DFT results

Compound, Space group, System, Functional, Remark, Result
tungsten titanium tin selenide WTiSn2Se8, "C2/m, no. 12", "+1% biaxial strain in the (001) plane, other dimensions held", r²SCAN, -, strain-induced change in total energy 1.060 meV/atom; half-trace of the in-plane stress tensor (compression negative) 0.708 GPa
scandium oxide Sc2O3, "Pbca, no. 61", +3.6% biaxial strain in the (100) plane, rigid-ion Morse (force field), -, strain-induced change in total energy 29.92 meV/atom; half-trace of the in-plane stress tensor (compression negative) 10.84 GPa
ScInCS, "P2/m, no. 10", +0.5% uniaxial strain along [001], PET-MAD-S 1.6 (machine-learned potential), -, strain-induced change in total energy 0.232 meV/atom; longitudinal stress in uniaxial tension (+) or compression (−) 0.910 GPa
molybdenum tungsten telluride MoW3Te8, "Imm2, no. 44", -1% biaxial strain in the (010) plane, r2SCAN+rVV10, -, strain-induced change in total energy 2.662 meV/atom; half-trace of the in-plane stress tensor (compression negative) -1.628 GPa
Pb4SSe2Te, "F222, no. 22", +1.5% biaxial strain in the (110) plane, GGA-PBEsol, doubtful: it relaxed to a cell whose proportions differ from the given one's by over 8%, strain-induced change in total energy 3.773 meV/atom; half-trace of the in-plane stress tensor (compression negative) 1.376 GPa
silver copper oxide AgCuO2, "P2_1/c, no. 14", +3.6% shear strain between [100] and [010], GGA-PBEsol, -, strain-induced change in total energy 1.936 meV/atom; stress in shear 1.514 GPa
Ag2GeS3, Cmc21, -1.2% uniaxial strain along [010], r²SCAN, -, strain-induced change in total energy 0.441 meV/atom; longitudinal stress in uniaxial tension (+) or compression (−) -0.503 GPa
aluminum titanium oxide Al2Ti2O7, "C2/c, no. 15", +0.75% uniaxial strain along [001], PET-OMAD-S (machine-learned potential), -, strain-induced change in total energy 0.153 meV/atom; longitudinal stress in uniaxial tension (+) or compression (−) 0.468 GPa